With r2SCAN, we obtain for La3Zn2Ga3 (Cmcm) an electron occupation of the 5d subshell per lanthanum atom of 2.2, a band center ε_5d − E_F of occupied La states of -2.04 eV, an electron occupation of the 4f subshell per lanthanum atom of 0.2, a band center ε_4f − E_F of occupied La states of -1.26 eV, an electron occupation of the 3d subshell per zinc atom of 9.9 and a band center ε_3d − E_F of occupied Zn states of -7.39 eV.
Calculations on pyrochlore Tm2V2O7 with r2SCAN+U yield an electron occupation of the 5d subshell per thulium atom of 1.1, a mean energy of the filled thulium 5d states measured from the valence band edge of -4.26 eV, an electron occupation of the 3d subshell per vanadium atom of 2.9, a mean energy of the filled vanadium 3d states measured from the valence band edge of -3.44 eV, an electron occupation of the 2p subshell per oxygen atom of 4.9 and a mean energy of the filled oxygen 2p states measured from the valence band edge of -3.56 eV.
Calculations on YCo6As4 (P-6m2) with r2SCAN yield an electron occupation of the 4d subshell per yttrium atom of 2.4, an electron occupation of the 3d subshell per cobalt atom of 7.9, a band center ε_3d − E_F of occupied Co states of -2.01 eV, an electron occupation of the 4s subshell per arsenic atom of 1.6, a band center ε_4s − E_F of occupied As states of -12.49 eV and an electron occupation of the 4p subshell per arsenic atom of 3.7.
Calculations on Sc2ZrAlN (P4/mmm) with r2SCAN yield an electron occupation of the 3d subshell per scandium atom of 1.8, a band center ε_3d − E_F of occupied Sc states of -2.32 eV, an electron occupation of the 4d subshell per zirconium atom of 2.9, a band center ε_4d − E_F of occupied Zr states of -2.38 eV, an electron occupation of the 3p subshell per aluminum atom of 2.6 and a band center ε_3p − E_F of occupied Al states of -2.22 eV.
With r2SCAN, we obtain for Zr2Ru6C (Fm-3m) an electron occupation of the 4d subshell per zirconium atom of 2.9, a band center ε_4d − E_F of occupied Zr states of -2.43 eV, an electron occupation of the 4d subshell per ruthenium atom of 7.2, a band center ε_4d − E_F of occupied Ru states of -2.36 eV, an electron occupation of the 2p subshell per carbon atom of 3.1 and a band center ε_2p − E_F of occupied C states of -5.52 eV.
Calculations on CdFeTi(PO4)3 (R3c) with r2SCAN+U yield an electron occupation of the 3p subshell per phosphorus atom of 1.0, a mean energy of the filled phosphorus 3p states measured from the valence band edge of -5.22 eV, an electron occupation of the 2p subshell per oxygen atom of 5.1 and a mean energy of the filled oxygen 2p states measured from the valence band edge of -3.03 eV.
With r2SCAN, we obtain for Lu2FeB6 (Pbam) an electron occupation of the 2p subshell per boron atom of 2.5 and a band center ε_2p − E_F of occupied B states of -4.63 eV.
Calculations on C14H17N3O4 (P-1) with r2SCAN+rVV10 yield an electron occupation of the 2p subshell per nitrogen atom of 3.9 and a mean energy of the filled nitrogen 2p states measured from the valence band edge of -4.45 eV.
With r2SCAN+rVV10, we obtain for AgSBr3 (P-1) an electron occupation of the 4d subshell per silver atom of 9.7, a band center ε_4d − E_F of occupied Ag states of -3.17 eV, an electron occupation of the 3p subshell per sulfur atom of 3.8, an electron occupation of the 4p subshell per bromine atom of 5.3 and a band center ε_4p − E_F of occupied Br states of -2.65 eV.
With r2SCAN, we obtain for Cu3Ti3NbO12 (R-3) an electron occupation of the 2p subshell per oxygen atom of 4.9 and a band center ε_2p − E_F of occupied O states of -3.45 eV.
Calculations on K3PuSe4 (P2/c) with r2SCAN+rVV10 yield an electron occupation of the 3p subshell per potassium atom of 6.0, a mean energy of the filled potassium 3p states measured from the valence band edge of -13.09 eV, an electron occupation of the 6d subshell per plutonium atom of 2.6, an electron occupation of the 5f subshell per plutonium atom of 5.1, a mean energy of the filled plutonium 5f states measured from the valence band edge of -1.36 eV and an electron occupation of the 4p subshell per selenium atom of 4.7.
With r2SCAN, we obtain for AgRu(PO4)2 (C2/m) an electron occupation of the 2p subshell per oxygen atom of 5.0 and a band center ε_2p − E_F of occupied O states of -4.32 eV.
With r2SCAN, we obtain for La4Pt6O19 (I23) an electron occupation of the 2p subshell per oxygen atom of 4.8 and a band center ε_2p − E_F of occupied O states of -3.56 eV.
With r2SCAN, we obtain for Ti3PdAl2C (Fd-3m) an electron occupation of the 2p subshell per carbon atom of 3.4 and a band center ε_2p − E_F of occupied C states of -3.24 eV.
With r2SCAN, we obtain for KZr(HPO4)(PO4) (P2/c) an electron occupation of the 3p subshell per phosphorus atom of 1.0, a mean energy of the filled phosphorus 3p states measured from the valence band edge of -4.93 eV, an electron occupation of the 2p subshell per oxygen atom of 5.0 and a mean energy of the filled oxygen 2p states measured from the valence band edge of -2.65 eV.
Calculations on TlSbB2O6 (Cc) with r2SCAN yield an electron occupation of the 5p subshell per antimony atom of 1.1, a mean energy of the filled antimony 5p states measured from the valence band edge of -5.61 eV, an electron occupation of the 2p subshell per boron atom of 1.1, a mean energy of the filled boron 2p states measured from the valence band edge of -5.06 eV, an electron occupation of the 2p subshell per oxygen atom of 5.0 and a mean energy of the filled oxygen 2p states measured from the valence band edge of -3.01 eV.
Calculations on YbRh2SiP (I4mm) with r2SCAN yield an electron occupation of the 5d subshell per ytterbium atom of 2.0, an electron occupation of the 4f subshell per ytterbium atom of 13.7, a band center ε_4f − E_F of occupied Yb states of -0.39 eV, an electron occupation of the 4d subshell per rhodium atom of 8.3, a band center ε_4d − E_F of occupied Rh states of -3.49 eV and an electron occupation of the 3p subshell per silicon atom of 2.6.
With r2SCAN, we obtain for Y2FeRuSi2 (P-4m2) an electron occupation of the 3p subshell per silicon atom of 3.1 and a band center ε_3p − E_F of occupied Si states of -3.03 eV.
Calculations on Cs3Rb3Zn2O5 (Cm) with r2SCAN yield an electron occupation of the 5p subshell per cesium atom of 5.9, a mean energy of the filled cesium 5p states measured from the valence band edge of -8.45 eV, an electron occupation of the 4p subshell per rubidium atom of 6.0, a mean energy of the filled rubidium 4p states measured from the valence band edge of -10.79 eV, an electron occupation of the 3d subshell per zinc atom of 9.9 and a mean energy of the filled zinc 3d states measured from the valence band edge of -5.07 eV.
With r2SCAN, we obtain for delta-ZrH2 an electron occupation of the 4d subshell per zirconium atom of 3.1, a band center ε_4d − E_F of occupied Zr states of -3.34 eV, an electron occupation of the 1s subshell per hydrogen atom of 1.1 and a band center ε_1s − E_F of occupied H states of -6.39 eV.
With r2SCAN+rVV10, we obtain for SrLaTeSe (R3m) an electron occupation of the 5d subshell per lanthanum atom of 2.2, an electron occupation of the 4f subshell per lanthanum atom of 0.2, a band center ε_4f − E_F of occupied La states of -2.60 eV, an electron occupation of the 5s subshell per tellurium atom of 1.7, a band center ε_5s − E_F of occupied Te states of -12.09 eV and an electron occupation of the 5p subshell per tellurium atom of 4.8.
With r2SCAN, we obtain for Pt2Cu2ZnGa2 (C2/m) an electron occupation of the 4s subshell per gallium atom of 1.3, a band center ε_4s − E_F of occupied Ga states of -7.36 eV, an electron occupation of the 4p subshell per gallium atom of 2.6 and a band center ε_4p − E_F of occupied Ga states of -4.54 eV.
Calculations on Pd3PtCu6 (P21/m) with r2SCAN yield an electron occupation of the 4d subshell per palladium atom of 9.5, a band center ε_4d − E_F of occupied Pd states of -2.68 eV, an electron occupation of the 5d subshell per platinum atom of 9.2, a band center ε_5d − E_F of occupied Pt states of -3.04 eV, an electron occupation of the 3d subshell per copper atom of 9.8 and a band center ε_3d − E_F of occupied Cu states of -2.30 eV.
Calculations on LaRu2Sn2B (P4/mmm) with r2SCAN yield an electron occupation of the 5d subshell per lanthanum atom of 2.3, a band center ε_5d − E_F of occupied La states of -2.71 eV, an electron occupation of the 4f subshell per lanthanum atom of 0.2, a band center ε_4f − E_F of occupied La states of -1.96 eV, an electron occupation of the 4d subshell per ruthenium atom of 7.4 and a band center ε_4d − E_F of occupied Ru states of -2.95 eV.